With CCSD(T)//PBE0-D3(BJ), we obtain for the gas-phase reaction Fe(CO)4(N2) → Fe(CO)3(N2) + CO (remark: a ground state's spin is unsure; the program warned about an electronic state; a large T1 diagnostic) a bond dissociation enthalpy at 298 K of 144.8 kJ/mol. Calculations on the coherent twin boundary with (111) as the twin plane in gallium antimonide (GaSb) in No. 216 (rotation twin, n = 10×10²⁰ cm⁻³) with HSE06 on r2SCAN geometries (remark: not checked against measurements; the cell has little or no gap) yield a fault energy of 13.3 mJ/m². Calculations on the dissociative (e,2e) reaction of gas-phase Hf(O)H2 leading to atomic H and rearranged Hf(O)H⁺ with r2SCAN-D4//ωB97X-D3(BJ) (remark: not checked against measurements) yield a thermochemical threshold energy at 0 K of 10.31 eV. Calculations on the reaction NbF5(g) + SiHCl3(g) → Nb(SiCl3)F4(g) + HF(g) with ωB97X-D3(BJ) yield a Nb-Si distance (new bond in the first product) of 2.59 Å, a Nb-Si Mayer bond order (new bond in the first product) of 0.92, a Hirshfeld charge on the Nb in the first product of 0.95 e, a H-F distance (new bond in the second product) of 0.93 Å and a H-F Mayer bond order (new bond in the second product) of 0.97. Calculations on intermetallic Y3Pt2Ga9 in No. 71 (r2SCAN-relaxed structure, a < b < c) with HSE06 + Boltzmann transport with a constant mean free path (remark: not checked against measurements) yield a transverse orbital magnetoresistance Δρ/ρ (averaged over three axes, with field times mean free path at 100 T nm) of 2.0 %, a transverse orbital magnetoresistance Δρ/ρ (averaged over three axes, with field times mean free path at 1000 T nm) of 49 %, a longitudinal orbital magnetoresistance Δρ/ρ (averaged over three axes, with field times mean free path at 100 T nm) of 0.89 % and a longitudinal orbital magnetoresistance Δρ/ρ (averaged over three axes, with field times mean free path at 1000 T nm) of 17 %. With PBEsol on r2SCAN geometries, we obtain for dissolved Sn in RuAl in Pm-3m (rich limits set by the pure elements or spontaneous vacancies, ignoring other compounds) (remark: the same calculation in r2SCAN missed its lab check; this route is in doubt) an equilibrium activation energy of diffusion by Al vacancies, from its most stable site (Ru-rich) of 5.58 eV and an equilibrium activation energy of diffusion by Al vacancies, from its most stable site (Al-rich) of 8.08 eV. With r2SCAN+rVV10, we obtain for one H2 molecule in Al2O3 glass (solute at rest in its lowest-energy site in one amorphous cell, centred 2.08 Å from the nearest atom of the solute-free host, minimum solute–host separation r(H–O) = 2.00 Å) (remark: a learned potential made the glass) a harmonic wavenumber of the guest with the glass held still (highest mode) of 4110 cm-1, a harmonic wavenumber of the guest with the glass held still (2nd highest mode) of 960 cm-1, a harmonic wavenumber of the guest with the glass held still (3rd highest mode) of 780 cm-1, a harmonic wavenumber of the guest with the glass held still (4th highest mode) of 620 cm-1, a harmonic wavenumber of the guest with the glass held still (5th highest mode) of 510 cm-1 and a harmonic wavenumber of the guest with the glass held still (6th highest mode) of 430 cm-1. Calculations on t-ZrO2 (P42/nmc) (polar-phase (101) in-plane lattice, ε∥ = 0%, this phase in its lowest-energy epitaxial orientation) with LDA (remark: not checked against measurements) yield a shortest edge of the pseudocubic cell of 5.016 Å, a middle edge of the pseudocubic cell of 5.041 Å and a longest edge of the pseudocubic cell of 5.125 Å. Calculations on the reaction Si-O + HF → Si-F + H-O of one molecule with one Si-O bond in SiO2 (amorphous, densified) (for one 1.65 Å Si–O bond chosen for its low-energy transition state, attacked Si coordinated by 4 O, leaving O by 2 Si, Si–O–Si angle 124°) with r2SCAN+rVV10 (remark: barely checked against measurements; the glass is a bond-switching model; probably about 0.2 eV too low, to judge by coupled cluster on molecules) yield a transition-state energy (relative to the free gas and the empty glass) of 0.30 eV and an activation barrier (from the molecule's lowest state beside the bond) of 0.40 eV. With r2SCAN with spin–orbit coupling, we obtain for barium germanide (Ba3Ge5) in No. 63 (relaxed using the r2SCAN functional, b the shortest axis and c the longest) a mean Fermi velocity of 3.58 ×10⁵ m/s. With LDA, we obtain for wurtzite GaN with 8.33% Be on the cation sublattice and 8.33% O on the anion sublattice (zero external stress, single Ga44Be4N44O4 SQS cell, concerted ferroelectric switching via layered hexagonal geometry) (remark: the same calculation in r2SCAN+rVV10 missed its lab check; real films switch at far lower fields) an intrinsic coercive field from the path's steepest slope (forward) of 36.1 MV/cm and an intrinsic coercive field from the path's steepest slope (backward) of 36.5 MV/cm. Calculations on the gas-phase electron–GeF(NH2)2 collision process yielding the Ge(NH2)2⁺ fragment ion, a neutral F atom and 2 free electrons with ωB97M-V//ωB97X-D3(BJ) (remark: not checked against measurements) yield a thermochemical threshold energy at 0 K of 11.90 eV. Calculations on a free-standing 0.86 nm diameter [010] nanowire of PtSi in Pnma (14 atoms per repeat, as Pt7Si7, 300 K, current along the wire) with PBEsol + non-self-consistent spin-orbit coupling on rescaled r2SCAN geometries (remark: not checked against measurements; partly reconstructed from the ideal cut) yield a ballistic conductance of 3.12 G₀, a ballistic conductance per cross-sectional area of 0.417 ×10¹⁵ S/m², a ratio to the bulk's ballistic conductance per area of 1.02 and a ratio to the bulk's conductivity (at the same constant relaxation time) of 0.638. Calculations on the tantalum interstitial (Ta_i) in wurtzite AlN (charge state +5, free-carrier scattering neglected, defect concentration 1 × 10²⁰ cm⁻³, directionally averaged) with HSE06 (partly with r2SCAN force constants) + T-matrix and Boltzmann transport (remark: the same calculation in r2SCAN missed its lab check on dopants that give free carriers; the defect's scattering is probably a little low) yield a lattice thermal conductivity at 300 K (with only the defect's force-constant change, as if it had no mass) of 128 W/(m K). Calculations on the band of the bend of SiH bonded to three Si (16 modes per cell) on Si(100)-(2×1), with one H on each dimer atom (1.2 nm² cell) with PBEsol (remark: not checked against measurements) yield an infrared intensity (per cell, field normal to the surface) of 1.1 km/mol. Calculations on an O atom (bonded to 2 Ga and 1 Zn; 3.55 Å from the defect) at an O vacancy holding one H (charge -1; as H on metal; the missing O was bonded to 2 In, 1 Ga and 1 Zn; nearest metals Zn at 1.6 Å, In at 2.0 Å, In at 2.7 Å, Ga at 3.3 Å and Zn at 3.4 Å) in low-density a-InGaZnO4 model with ρ = 5.53 g·cm⁻³ with LAK on r2SCAN geometries (remark: such values missed their lab check; a learned potential made the glass; metals trap two of the electrons, and in HSE06 such forms are almost never as stable as charge +1; includes a lasting rearrangement of the glass) yield a quadrupole coupling C_Q of ¹⁷O of 5.57 MHz. Calculations on phosphorus at the germanium position (PGe) in rutile GeO2 in No. 136 with HSE06 (remark: a further charge may be stable; this method missed its lab check) yield a highest stable charge of 1 e and a lowest stable charge of 0.00 e. Calculations on the bound S–vacancy pair, with the vacancy on the Ti site, in titanium silicide (TiSi2) in No. 70 with r2SCAN+rVV10 on rescaled r2SCAN geometries (remark: not checked against measurements) yield a log10 of the vacancies per host atom needed to trap half of the S (100 °C) of -31.9, a log10 of the vacancies per host atom needed to trap half of the S (400 °C) of -18.1 and a log10 of the vacancies per host atom needed to trap half of the S (800 °C) of -11.6. Calculations on In and Gd co-doped wurtzite AlN (12.5% and 12.5% of cation sites, respectively) (cell and ions relaxed to zero stress, single Al36In6Gd6N48 SQS cell) with LDA (remark: the same calculation in r2SCAN+rVV10 missed its lab check) yield an electromechanical coupling kt² of 8.6 %. Calculations on Cl at the Σ3 (112)[1-10] symmetric tilt grain boundary in fcc Cu (substituting for Cu, 3.19 solute atoms per nm²) with r2SCAN yield a shortest Cl-Cu distance of 2.35 Å, a Bader charge of the Cl solute of -0.60 e and an expansion normal to the boundary, relative to the clean one of 0.45 Å. With ωB97M-V//ωB97X-D3(BJ), we obtain for the gas-phase dissociation BMe2(NHMe) → BMe2 + NHMe (remark: not checked against measurements) a bond dissociation energy at 0 K of 5.62 eV. Calculations on the etch step *ReCl + *Cl → ReCl2(g) (the Re is an adatom, and takes Cl from the terrace) on Re(0001) with 1.0 Cl per nm² on its terrace (1.05 nm² cell) with r2SCAN+rVV10 (remark: not checked against measurements; the open-shell product is less sure) yield a reaction energy (to the separated products) of 6.16 eV and a desorption energy of the gaseous product of 5.89 eV. Calculations on the reaction HCOOH* → HCOO* + H* on Mo(110) precovered with 6.2 O per nm² (1.12 nm² cell) with r2SCAN+rVV10//rev-vdW-DF2 (remark: the same calculation in rev-vdW-DF2 missed its lab check on clean surfaces' barriers; the layer rearranges into a higher form than its reference, and a lower one may exist; the barrier may be too high, as the path starts above the reactants' lowest state) yield an activation barrier from the adsorbed reactant of 0.60 eV. With transition-state theory on optB88-vdW//r2SCAN+rVV10, we obtain for the reaction Ru(tmm)(CO)3 → Ru(tmm)(CO)2* + CO (Ru(tmm)(CO)3 = tricarbonyl(trimethylenemethane)ruthenium) at a full inhibitor layer of acetylacetone (enol) (bound by Hacac + OH* → C5H7O2* + H2O; 2.0 per nm²), less one molecule per cell, on amorphous TiO2 with 4.1 OH per nm² (1.46 nm² cell, gas at 10 Pa) (remark: not checked against measurements; from a constrained structure, not a true saddle; one patch of a glass that a learned potential made; with estimated vibrations) a Arrhenius activation energy of the reaction from the adsorbed state (250 °C) of 1.81 eV, a log10 of the rate constant of the reaction from the adsorbed state in s⁻¹ (250 °C) of -4.7, a log10 of the reverse rate constant in s⁻¹ (250 °C) of 6.2 and a log10 of the reaction probability per collision (250 °C) of -14.0.